Computed values

Crystal; Space group; System; Theory; Result
HgBa₂Ca₂Cu₃O₈; P4/mmm; under biaxial strain of +0.5% in the (001) plane; PET-OMAD-S (machine-learned potential); "elastic strain energy 0.620 meV per atom; mean in-plane normal stress in the tension-positive convention 1.346 GPa"
BaSr₂Ru₃O₉; Cmmm; (100) plane strained biaxially by -4.5%, remaining dimensions unchanged; SevenNet-l3i5 (machine-learned potential); "elastic strain energy 63.92 meV per atom; mean in-plane normal stress in the tension-positive convention -19.01 GPa"
CdZnSn₂O₆; R3; uniaxial strain ∥ [0001]: +2.25%; MACE-MPA-0 (machine-learned potential); "elastic strain energy 2.546 meV per atom; σ (uniaxial, tension positive) 2.837 GPa"
W2MoS6; -; sheet, -0.5% biaxial strain in its plane; GGA-PBE; "elastic strain energy 0.819 meV per atom; average in-plane stress (tensile positive) -0.903 N/m"